wurtzite aluminum nitride (space group P63mc, hexagonal), complex formed by a Ti-on-Al substitution and a S-on-N substitution, charge +1, spin 1/2, about Cs symmetry, nucleus: Al with 4 N at 1.86 to 1.94 Å, 2.76 Å from the atom with the most spin, mean of 2 alike by HSE06 (remark: the isotropic part lacks core polarization) → isotropic ²⁷Al HFCC 12.6 MHz, ²⁷Al dipolar hyperfine coupling b (A_∥ = a_iso + 2b) -0.46 MHz
α-alumina, complex formed by a N-on-O substitution and a Ge-on-Al substitution, charge +1, spin 1/2, about C1 symmetry, nucleus: Al with 5 O at 1.86 to 1.98 Å and 1 N at 1.92 Å, 1.92 Å from the atom with the most spin by DD-PBE0 on HSE06 geometries (remark: the isotropic part lacks core polarization) → isotropic ²⁷Al HFCC -21.9 MHz, ²⁷Al dipolar hyperfine coupling b (A_∥ = a_iso + 2b) 1.15 MHz